First-principles data

compound	space group	case	method	remark	result
amorphous oxide with a metal composition of In:Ga:Zn = 1:2:1	-	H atom (neighbours Ga at 1.65 Å (which has 3 O), In at 2.07 Å (5 O); nearest O at 2.84 and 2.84 Å) at interstitial H (charge -1; as H on metal; nearest metals Ga at 1.7 Å, In at 2.1 Å, Zn at 3.5 Å, Ga at 3.6 Å and Ga at 3.8 Å)	r2SCAN	such values missed their lab check, which had only other elements; a learned potential made the glass; usually not the lowest form at this charge; includes a lasting rearrangement of the glass	²H C_Q 0.081 MHz; asymmetry parameter of the nuclear quadrupole interaction 0.02
m-ZrO2	-	Ca_{Zr}–C_{O}, charge -1, spin 1/2, on the O site with 3 Zr at a mean 2.09 Å, about C1 symmetry, nucleus: Zr with 7 O at 2.05 to 2.27 Å, 3.13 Å from the atom with the most spin	r2SCAN on HSE06 geometries	the isotropic part is numerically unsure by about 3 MHz; the isotropic part lacks core polarization; in a test radical the isotropic part was over 25% off the all-electron value	⁹¹Zr Fermi contact term A_iso -15.2 MHz
MoOBr3* → MoOBr2* + Br* on the Si-terminated Mo5Si3(110) surface	-	-	optB88-vdW//rev-vdW-DF2	the same calculation in rev-vdW-DF2 missed its lab check; the barrier may be too low, as DFT didn't follow the whole path	transition-state energy relative to the adsorbed reactant 0.24 eV
Ni2Al3	P-3m1, trigonal	D5₁₃, shear plane (11-20), shear direction [0001], other five stress components held at zero	r2SCAN	the indices depend on the axes' setting, which may be turned 180° about c from the usual one	ρv² of the slowest elastic wave under 17.5% shear strain 33.7 GPa
wurtzite GaN	P63mc	Cd on Ga's site, charge 0, spin 1/2, about Cs symmetry, nucleus: Ga with 4 N at 1.91 to 1.95 Å, 4.77 Å from the atom with the most spin, mean of 2 alike	PBEsol on HSE06 geometries	the isotropic part lacks core polarization	gallium-69 contact hyperfine constant -10.5 MHz; ⁶⁹Ga anisotropic hyperfine parameter b (A∥ = a + 2b) 0.80 MHz
decomposition of SiCl4* to SiCl3* + Cl* over silicon-terminated Mo3Si(110) with preadsorbed nitrogen (11.8 atoms/nm²)	-	lateral cell area: 1.35 nm²	RPBE//rev-vdW-DF2	the surface itself rearranges; the layer rearranges into a lower form than its reference; the layer has a lower arrangement that the search missed; counts from the reactant's rearranged layer; may include a further rebuilding of the surface; the reactant is unbound in this method, so this means little	transition-state energy relative to the adsorbed reactant 0.67 eV
reaction Al(CH3)2Cl* → Al(CH3)Cl* + CH3* on the Al/Ni termination of NiAl(110) precovered by CH2CHCH2 at 3.2 per nm²	-	lateral cell area: 0.94 nm²	rev-vdW-DF2	this method missed its lab check on clean surfaces' barriers; the barrier may be too high, as the path starts above the reactants' lowest state; the saddle has no imaginary mode on a rigid slab	transition-state energy relative to the adsorbed reactant 0.66 eV; TS energy vs. gas-phase reactant -0.46 eV; ΔE_a,app (covered − clean), with gas-phase reference states 0.43 eV
Co/Ag(2 ML)/Mo(110) (single adatom, pseudomorphic film)	-	-	PBEsol	not checked against measurements; the added element's arrangement is assumed	E_d (hopping, second easiest direction) 0.471 eV; activation energy for adatom exchange with a surface atom 0.813 eV
bare Al(111)	-	N atom (bonded to 2 C and Zr) of intact adsorbed ZrCp(NMe2)3, coverage 0.91 per nm²	PBEsol ΔSCF on r2SCAN+rVV10 geometries	not checked against measurements; partly dissociated, with a bond stretched by over 18%; the hole is probably overscreened in this small cell; a charge-transfer final state, so the main line may lie higher	core-level N 1s binding-energy shift (relative to N bonded to 2 C and Zr in gaseous ZrCp(NMe2)3, a mean over 3 such atoms, after adding the adsorbate-free surface's work function) -0.42 eV
hydroxylated (101) face of α-cristobalite (SiO2) bearing 4.9 Q³ silanols per nm²	-	etch step (*NH)SiF(CH3)2 + HF(g) + NH3(g) → *NH2 + NH3(g) + SiF2(CH3)2(g) (HF breaking the last Si-N back bond, with NH3 as the proton's relay), 1.63 nm² slab model	rev-vdW-DF2//r2SCAN+rVV10	r2SCAN+rVV10 missed its lab check on barriers; a higher saddle may lie on the way	transition-state energy relative to the separated reactants -0.92 eV; reverse barrier from the adsorbed products 0.29 eV
hydroxylated (001) face of anatase-phase TiO2 bearing 4.7 terminal OH groups per square nanometer	-	C atom (bonded to 3 H and C; C-C 1.48 Å) of intact adsorbed acetylacetone (enol), at a coverage of 0.78/nm²	r2SCAN on r2SCAN+rVV10 geometries	the real surface's full reconstruction is left out	ground-state partial charge on C from Bader analysis 0.07 e; net Bader charge of the core-ionized carbon atom, core-hole charge included -1.10 e; gain in QTAIM electron population of the adsorbate due to the core hole (exaggerates the charge transfer) 0.08
rutile SnO2	P4_2/mnm, tetragonal	Au_{Sn}, most stable configuration of each charge state	DD-r2SCAN	the spin is unsure; not checked against measurements	trap level E_t − E_v (−/0) 3.08 eV; pressure coefficient of ε(0/-1) − E_V 35 meV/GPa; pressure coefficient of the energy separation from the (0/-1) level up to the CBM 18 meV/GPa
pristine p(2×2)-reconstructed Ge(100) with buckled dimers	-	Si atom (bonded to 3 H and N; one of 3 alike) of intact adsorbed trisilylamine, at a coverage of 0.78/nm²	r2SCAN+rVV10	at best metastable, as a reacted form is lower	d_Si-H 1.48 angstrom; d_Si-N 1.80 angstrom; height h above the top non-H atom of the adsorbate-free slab 2.3 angstrom
silicon-doped GaAlAs2 (P-4m2) containing 3.4×10²⁰ cm⁻³ of substitutional Si_Al (3.12% of that sublattice)	-	chemically ordered alloy, periodic neutral impurities, r2SCAN lattice of the undoped host, spin-orbit coupling neglected	r2SCAN	the same calculation in HSE06 missed its lab check	band-filling shift of the absorption edge for as many electrons in the rigid bands of the dopant-free host 0.312 eV; m*_opt (undoped host, rigid bands, same electron concentration) 0.277 m₀; unscreened plasma energy of the undoped host in the rigid-band approximation at the same electron concentration 1.31 eV
GaF3(01-12) at its fivefold site	-	ligand transfer F* + SOCl2 → Cl* + SOFCl, which hands Cl to a top Ga atom (originally bonded to 5 F), A = 2.01 nm² per surface cell	transition-state theory on ωB97M-V//r2SCAN+rVV10	r2SCAN+rVV10 missed its lab check on barriers; the barrier may be largely the molecule's release from another site; the products lie above the transition state	log10 of the reaction rate per free site (s⁻¹) from the gas at 1 Torr and 350 °C 3.3; log10 of the surface reaction rate constant in s⁻¹ at 150 °C, from the adsorbed state 0.6; log10 of the surface reaction rate constant in s⁻¹ at 250 °C, from the adsorbed state 2.8; log10 of the surface reaction rate constant in s⁻¹ at 350 °C, from the adsorbed state 4.4
Pd in place of one Ta atom 1.2 Å below the Si-terminated TaSi2(10-12) surface	-	-	rev-vdW-DF2	this method missed its lab check on pure metals	Pd-for-Ta substitution energy vs. solid palladium and tantalum 0.43 eV; solute segregation energy (zero at the corresponding site 4.2 Å deep, negative where this site is more stable) -1.39 eV
diamond (space group Fd-3m) doped with 3.12 at.% substitutional nitrogen on carbon sites (5.5×10²¹ atoms/cm³)	-	neutral dopant in a 3m configuration, repeated periodically, cell clamped at the dopant-free r2SCAN lattice, SO coupling ignored	HSE06 on r2SCAN geometries	not checked against measurements	shift due to doping of the lowest-lying minority-spin state of the split conduction band minimum (CBM) -0.543 eV; spectral weight w of the lowest-lying sublevel of the minority-spin conduction-band edge 62 %; doping-induced shift of the second-lowest level of the split conduction band edge (minority spin) 0.431 eV; spectral weight of the second-lowest-energy component of the split conduction band minimum in the minority-spin channel 28 %
AlN with dual cation substitution by Li (12.5%) and Hf (25%) in the layered-hexagonal (h-BN-type) phase, layers held planar	-	σ = 0, single SQS configuration, Al30Hf12Li6N48	PBEsol	not checked against measurements	unit-cell parameter a 3.452 angstrom; unit-cell edge c 4.265 angstrom
the gas-phase ligand exchange SiH(CH3)3 + SiCl(CH3)3 → SiHCl(CH3)2 + Si(CH3)4	-	-	CCSD(T)//ωB97X-D3(BJ)	not checked against measurements	ΔH_rxn at 298 K 5.8 kJ mol⁻¹
N substituting for O near the a-Al2O3/a-InGa3Zn2O8 interface	-	mixed Ga/In/Zn coordination (1/2/1), 6.3 Å inside a-InGa3Zn2O8 from interface 1	HSE06	one site in one model; the glass itself may hold the carrier; includes a wider rearrangement of the stack; not converged with the cell's size; an unsure charge correction; this method missed its lab check; includes rebonding	mass-weighted displacement ΔQ between charge states +3 and -1 50.2 amu^½ Å
amorphous In-Zn-O with In:Zn = 1:3	-	Zn atom (with a share of the trapped electrons; neighbours O at 2.06 and 2.08 Å; H at 1.60 Å; nearest metal Zn at 2.61 Å; 1.48 Å from the defect) at an O vacancy with one H 2.5 Å away (charge -1; as H on metal; the missing O was bonded to 1 In and 3 Zn; the metals nearest to the vacant site are Zn at 1.5 Å, Zn at 1.7 Å, In at 2.1 Å, Zn at 2.1 Å and Zn at 3.1 Å)	LAK on r2SCAN geometries	such values missed their lab check; a learned potential made the glass; it may ionize in a larger cell; metals trap two of the electrons, and in HSE06 such forms are almost never as stable as charge +1; the sign means little, as η is near 1	⁶⁷Zn C_Q 19.3 MHz; asymmetry parameter of the nuclear quadrupole interaction 0.97
amorphous Ga-Zn-O with Ga:Zn = 2:1	-	O atom (bonded to 2 Ga and 2 Zn; 3.57 Å from the defect) at an O vacancy holding one H (charge +1; as H on metal; the missing O was bonded to 2 Ga and 2 Zn; nearest metals Ga at 2.2 Å, Zn at 2.4 Å, Ga at 2.4 Å, Zn at 2.6 Å and Ga at 3.5 Å)	r2SCAN	not checked against measurements; a learned potential made the glass; without the cell's charged background, about 0.2 eV higher per unit of positive charge; with the core hole its sign may differ	ΔE_B(O 1s, initial state) with respect to the pristine-film O average 0.19 eV; initial-state O 1s core-level shift (CLS) from the same atom's binding energy in the pristine structure 0.14 eV
Si	Fd-3m, cubic	Ag on Si's site at the 90° Shockley partial, Burgers vector 1/6⟨112⟩, line along ⟨110⟩, glide plane (111), core structure: glide set, with the double-period reconstruction, one defect per 15.4 Å of line	r2SCAN	this method missed its lab check	segregation energy to the dislocation with E_F at VBM + 0.07 eV, sign chosen so that positive means attraction 1.14 eV; segregation energy to the dislocation with E_F at VBM + 0.59 eV, sign chosen so that positive means attraction 1.48 eV
amorphous oxide with a metal composition of In:Ga:Zn = 2:1:3	-	O atom (bonded to 4 In; 3.67 Å from the defect) at an O vacancy (charge 0; the missing O was bonded to 1 In and 2 Zn; nearest metals Zn at 1.2 Å, In at 1.8 Å, Zn at 2.5 Å, Zn at 3.3 Å and Zn at 3.3 Å)	LAK on r2SCAN geometries	such values missed their lab check; a learned potential made the glass	¹⁷O quadrupole coupling constant (C_Q) -3.22 MHz